Calculated properties

r2SCAN+rVV10 run on wolframite-type magnesium tungstate, substitutional Mn on the Mg site (Mn_Mg), 1 in 4 finished: total spin moment ms of the cell = 5 μ_B
DFT (r2SCAN) run on ZrTi2TaN4 (No. 10), substitutional vanadium on the Ta site, 1 in 4 (remark: doubtful) finished: total spin moment ms of the cell = 1.637 μ_B
r2SCAN+rVV10 run on MnAlF5 (Cmcm), Cu substituting for Mn, 1 in 6 (remark: doubtful: the moment doesn't fit the electron count, so bands are partly filled on this k-mesh) finished: total spin moment ms of the cell = 25.86 μ_B, largest on-site spin moment = 4.358 μ_B
DFT-LDA run on silver tetracyanoborate (No. 215), substitutional F on the C site (F_C), 1 in 12 finished: total spin moment ms of the cell = 1 μ_B, largest on-site spin moment = 1.392 μ_B
r2SCAN+rVV10 run on nickel dioxide, substitutional F on the O site (F_O) in a sheet, 1 in 24 finished: total spin moment ms of the cell = 1 μ_B
DFT (r2SCAN) run on CaHfGeO5 (C2/c), N substituting for O (site 1 of 3), 1 in 20 finished: total spin moment ms of the cell = 1 μ_B, largest on-site spin moment = 0.710 μ_B
DFT (r2SCAN) run on vanadium monoselenide (No. 63), substitutional Ta on the vanadium site (Ta_V), 1 in 16 finished: total spin moment ms of the cell = 0.000 μ_B, largest on-site spin moment = 2.544 μ_B
r2SCAN+rVV10 run on TlSe-type InGaTe2 (No. 140), substitutional Co on the In site (Co_In), 1 in 8 (remark: doubtful: the run may have ended in a false, metastable or unconverged electronic or spin state) finished: total spin moment ms of the cell = 2.041 μ_B, largest on-site spin moment = 2.203 μ_B
DFT-LDA run on rhombohedral β-CuCNS, substitutional Ni on the Cu site (Ni_Cu), 1 in 8 (remark: doubtful: the moment doesn't fit the electron count, so bands are partly filled on this k-mesh) finished: total spin moment ms of the cell = 0.780 μ_B, largest on-site spin moment = 0.477 μ_B
r2SCAN+rVV10 run on Ba4PtO6 (No. 167), substitutional Fe on the Pt site (Fe_Pt), 1 in 4 finished: total spin moment ms of the cell = 4 μ_B, largest on-site spin moment = 3.411 μ_B
MS1 run on Rb2NaAsF6 (No. 225), neutral As-site vacancy (V_As), 40-atom cell finished: total spin moment ms of the cell = 1 μ_B, largest on-site spin moment = 0.280 μ_B
PBEsol+U run on RaMnTeO6 (P312), neutral Mn interstitial, 27-atom cell finished: total spin moment ms of the cell = 16 μ_B, largest on-site spin moment = 4.520 μ_B
DFT (r2SCAN) run on Cd2Hg3S3Se2 (No. 44), substitutional Sb on the Se site (Sb_Se) (site 2 of 2), 1 in 6 finished: total spin moment ms of the cell = 0.995 μ_B, largest on-site spin moment = 0.238 μ_B
BEEF-vdW run on Ga2Al5BAs8 (No. 42), neutral As-site vacancy (V_As) (site 2 of 4), 32-atom cell (remark: doubtful) finished: total spin moment ms of the cell = 0.996 μ_B
r2SCAN+D3(BJ)-ATM run on CuAsF5 (C2/c), Cl substituting for F (next to 1 As), 1 in 20 (remark: not the ground state) finished: total spin moment ms of the cell = 4 μ_B, largest on-site spin moment = 0.789 μ_B
r2SCAN+rVV10 run on InGa4BAs6 (No. 115), neutral As-site vacancy (V_As) (next to 2 B and 2 Ga), 24-atom cell finished: total spin moment ms of the cell = 0.994 μ_B, largest on-site spin moment = 0.231 μ_B
DFT (PBEsol) run on TiMnO4 (No. 119), substitutional Fe on the Mn site (Fe_Mn), 1 in 5 finished: total spin moment ms of the cell = 16 μ_B, largest on-site spin moment = 2.836 μ_B
r2SCAN+D3(BJ) run on SiBiSe3 (No. 148), substitutional In on the Si site (In_Si), 1 in 6 (remark: doubtful) finished: total spin moment ms of the cell = 0.125 μ_B, largest on-site spin moment = 0.015 μ_B
DFT (r2SCAN) run on HfVO4 (No. 12), substitutional Bi on the vanadium site (Bi_V), 1 in 6 finished: total spin moment ms of the cell = 4 μ_B, largest on-site spin moment = 0.803 μ_B
r2SCAN+rVV10 run on NbCl3Br (No. 12), neutral Br interstitial (Br_i), 30-atom cell finished: total spin moment ms of the cell = 1 μ_B, largest on-site spin moment = 0.385 μ_B
DFT (r2SCAN) run on Cd3Zn5S4Te4 (No. 156), substitutional Bi on the Te site (Bi_Te) (site 4 of 4), 1 in 12 (remark: doubtful: the moment doesn't fit the electron count, so bands are partly filled on this k-mesh) finished: total spin moment ms of the cell = 0.574 μ_B, largest on-site spin moment = 0.148 μ_B
hybrid DFT (HSE06) run on LiUN2 (No. 141), substitutional C on the N site (C_N), 1 in 16 finished: total spin moment ms of the cell = 7 μ_B, largest on-site spin moment = 0.981 μ_B
DFT (PBEsol) run on alpha-CaB2H8 (No. 70), neutral B-site vacancy (V_B), 44-atom cell finished: total spin moment ms of the cell = 1 μ_B, largest on-site spin moment = 0.041 μ_B
DFT (r2SCAN) run on Ti2Mo3 (R-3m), V substituting for Mo (8-fold site), 1 in 21 (remark: doubtful) finished: total spin moment ms of the cell = 2.35 μ_B
DFT (r2SCAN) run on Ti3SiO8 (No. 10), neutral Ti-site vacancy (V_Ti) (site 1 of 2), 48-atom cell finished: total spin moment ms of the cell = 3.922 μ_B, largest on-site spin moment = 0.734 μ_B
r2SCAN+D3(BJ)-ATM run on rubidium tetracyanoborate (No. 88), neutral Rb-site vacancy (V_Rb), 40-atom cell finished: total spin moment ms of the cell = 1 μ_B, largest on-site spin moment = 0.031 μ_B
DFT (r2SCAN) run on α-BaZrP2O8 (No. 12), substitutional N on the O site (N_O) (site 3 of 3), 1 in 24 finished: total spin moment ms of the cell = 1 μ_B, largest on-site spin moment = 0.557 μ_B
DFT (r2SCAN) run on NiCr2TiO6 (No. 146), neutral O-site vacancy (V_O) (site 2 of 2), 40-atom cell (remark: doubtful: the run may have ended in a false, metastable or unconverged electronic or spin state) finished: total spin moment ms of the cell = 18 μ_B, largest on-site spin moment = 2.915 μ_B
DFT (r2SCAN) run on tetragonal ADA (H6AsNO4), substitutional Si on the As site (Si_As), 1 in 4 finished: total spin moment ms of the cell = 1 μ_B
TASK run on rhombohedral bismuth ferrite, substitutional Li on the Fe site (Li_Fe), 1 in 8 finished: total spin moment ms of the cell = 3 μ_B, largest on-site spin moment = 4.120 μ_B
rVV10 run on Sn3Br2I4 (P-3m1), In substituting for Sn (next to 3 Br and 3 I), 1 in 12 (remark: doubtful: the moment doesn't fit the electron count, so bands are partly filled on this k-mesh) finished: total spin moment ms of the cell = 0.556 μ_B, largest on-site spin moment = 0.169 μ_B
r2SCAN+D3(BJ)-ATM run on NaSrVF6 (No. 149), neutral H interstitial (H_i), 27-atom cell finished: total spin moment ms of the cell = 7 μ_B, largest on-site spin moment = 2.168 μ_B